Computed values

DFT-r2SCAN gives In1 O6 Sc1 W1 (P-31c) a scandium 3d occupation number per atom of 1.2, a band center ε_3d − E_VBM of occupied Sc states of -2.56 eV, an indium 5s occupation number per atom of 0.5, a band center ε_5s − E_VBM of occupied In states of -5.07 eV, an indium 5p occupation number per atom of 0.7 and a band center ε_5p − E_VBM of occupied In states of -3.56 eV.